{"compound": "BiCaKF6", "space_group": "Cmcm", "method": "DD-RSH-CAM with spin-orbit coupling", "calculated band gap E_g [eV]": 7.80}